La2SiO5 (C2/c), electrons by HSE06 with spin–orbit coupling -> Seebeck coefficient at 600 K (doping 1e+21 per cm³) -9 μV/K
BaMg2Sn2 (P4/nmm), holes by HSE06 with spin–orbit coupling -> Seebeck coefficient at 600 K (doping 1e+18 per cm³) 3 μV/K, Seebeck coefficient at 600 K (doping 1e+19 per cm³) 3 μV/K
triclinic Bi2 F12 Mg1 (P-1), hole transport by HSE06 with spin–orbit coupling (remark: The holes are so heavy that they may hop rather than move in bands, which the calculation assumes) -> Seebeck coefficient at 600 K (doping 1e+18 per cm³) 825 μV/K, Seebeck coefficient at 600 K (doping 1e+19 per cm³) 627 μV/K, Seebeck coefficient at 600 K (doping 1e+20 per cm³) 429 μV/K, Seebeck coefficient at 600 K (doping 1e+21 per cm³) 236 μV/K
Al6(BO3)5F3 (P63/m), electrons by HSE06 with spin–orbit coupling -> Seebeck coefficient at 600 K (doping 1e+21 per cm³) -21 μV/K
monoclinic Bi2 Te3 (C2/m), mobile electrons by HSE06 with spin–orbit coupling -> Seebeck coefficient at 600 K (doping 1e+21 per cm³) -34 μV/K
trigonal S1 Zn1 (P3m1), mobile electrons by r²SCAN with spin–orbit coupling -> Seebeck coefficient at 600 K (doping 1e+18 per cm³) -374 μV/K, Seebeck coefficient at 600 K (doping 1e+20 per cm³) -60 μV/K
rhombohedral Bi2 S4 Sn3 Te2 (R-3m), mobile electrons by r²SCAN with spin–orbit coupling (remark: The undoped crystal's own electrons and holes change the coefficient by 10 μV/K or more up to 10¹⁹ per cm³ at 300 K, up to 10¹⁹ at 600 K and up to 10²⁰ at 900 K, and the second set's often at heavier doping and lower temperature too. Those values, of which some even have their sign reversed, hang on the gap, and on giving electrons and holes the same relaxation time. r2SCAN usually makes a gap too narrow. HSE06 gives these bands a gap of 0.12 eV) -> Seebeck coefficient at 600 K (doping 1e+19 per cm³) -3 μV/K
trigonal Mo1 Ni1 P8 (P-31c), hole transport by r²SCAN with spin–orbit coupling (remark: The undoped crystal's own electrons and holes change the coefficient by 10 μV/K or more up to 10²¹ per cm³ at 300 K, up to 10²¹ at 600 K and up to 10²¹ at 900 K, and the second set's often at heavier doping and lower temperature too. Those values hang on the overlap, and on giving electrons and holes the same relaxation time. r2SCAN can close a real gap) -> Seebeck coefficient at 600 K (doping 1e+18 per cm³) 8 μV/K, Seebeck coefficient at 600 K (doping 1e+19 per cm³) 9 μV/K
K2P3 (Fmmm), electrons by HSE06 with spin–orbit coupling -> Seebeck coefficient at 600 K (doping 1e+18 per cm³) -588 μV/K, Seebeck coefficient at 600 K (doping 1e+19 per cm³) -392 μV/K, Seebeck coefficient at 600 K (doping 1e+20 per cm³) -218 μV/K, Seebeck coefficient at 600 K (doping 1e+21 per cm³) -128 μV/K
monoclinic Cu2 O1 (P21/m), mobile electrons by HSE06 with spin–orbit coupling -> Seebeck coefficient at 600 K (doping 1e+20 per cm³) -53 μV/K
orthorhombic B6 Ca3 Rh8 (Fmmm), hole transport by r²SCAN with spin–orbit coupling (remark: The undoped crystal's own electrons and holes change the coefficient by 10 μV/K or more up to 10²¹ per cm³ at 300 K, up to 10²¹ at 600 K and up to 10²¹ at 900 K, and the second set's often at heavier doping and lower temperature too. Those values, of which some even have their sign reversed, hang on the overlap, and on giving electrons and holes the same relaxation time. r2SCAN can close a real gap) -> Seebeck coefficient at 600 K (doping 1e+21 per cm³) -3 μV/K
orthorhombic Al2 Ba1 N4 O4 Si3 (Cmc21), mobile electrons by HSE06 with spin–orbit coupling -> Seebeck coefficient at 600 K (doping 1e+21 per cm³) -37 μV/K